Simulation summary

Calculations on the reaction Si3H8 → SiH(SiH3)2* + H* (opening one of the surface's Si-Si bonds) on Si(110) slab with one H adsorbed on each Si atom of the top layer (1.25 nm² cell) with HSE06-D3(BJ)//r2SCAN+rVV10 (remark: not checked against measurements) yield a reaction energy (from the separated reactants to the adsorbed products) of 0.40 eV.
With optB88-vdW//r2SCAN+rVV10, we obtain for the reaction C4H9S* → C4H9* + S* at a full inhibitor layer of butanethiol (bound by BuSH → C4H9S* + ½ H2; 5.4 per nm²) on clean (111) surface of platinum (1.67 nm² cell) (remark: r2SCAN+rVV10 missed its lab check on layers' densities and losses; the products may lie far above their lowest places; the reference surface relaxed to a lower form) a reaction energy (to the adsorbed products) of 0.09 eV.
Calculations on the reaction O-H* + Ru(tmm)(CO)3 → O-Ru(CO)3(tmm·H)* (Ru(tmm)(CO)3 = tricarbonyl(trimethylenemethane)ruthenium) on hydroxylated (-111) surface of monoclinic HfO2 with terminal and bridging OH coverages of 2.3 and 2.3 nm⁻², respectively (1.31 nm² cell) with optB88-vdW//r2SCAN+rVV10 (remark: not checked against measurements; includes a surface proton's move; the reference surface relaxed to a lower form; the surface rearranged as it relaxed) yield a reaction energy (from the separated reactants to the adsorbed products) of -0.63 eV.
Calculations on the reaction [C4H10O3Si]H* + Hf(NMe2)4 → [C4H10O3Si]Hf(NMe2)3* + HNMe2 (Hf(NMe2)4 = tetrakis(dimethylamido)hafnium) at a full inhibitor layer of butyltrihydroxysilane (bound by Si(nBu)(OH)3 → SiC4H11O3* + ½ H2; 5.1 per nm²), less one molecule per cell, on clean (0001) surface of ruthenium (1.57 nm² cell) with optB88-vdW//r2SCAN+rVV10 (remark: not checked against measurements; a product has no bond to the surface, and might desorb; the reference layer relaxed to a lower form) yield a reaction energy (from the separated reactants to the adsorbed products) of -0.92 eV and a reaction energy (from the separated reactants to the separated products) of -0.56 eV.